First-principles data

crystal & system & functional & remark & aluminum-27 A-tensor principal value closest to zero [MHz] & principal ²⁷Al hyperfine coupling of second-largest magnitude [MHz] & aluminum-27 A-tensor principal value with the largest magnitude [MHz] \\
\hline
sapphire (aluminum(III) oxide) & (Cl_{O}–V_{Al}) defect complex, charge +1, spin 1/2, about C1 symmetry, nucleus: Al with 5 O at 1.77 to 2.05 Å and 1 Cl at 2.57 Å, 4.8 Å from the atom with the most spin & HSE06 hybrid DFT & the ground state is unsure; the isotropic part lacks core polarization & -3.74 & -5.79 & -5.93 \\
aluminium nitride & C_{N}, charge 0, spin 1/2, about Cs symmetry, nucleus: Al with 3 N at 1.87 to 1.89 Å and 1 C at 2.03 Å, 2.03 Å from the atom with the most spin & HSE06 hybrid DFT & the isotropic part lacks core polarization & 34.7 & 35.4 & 87.8 \\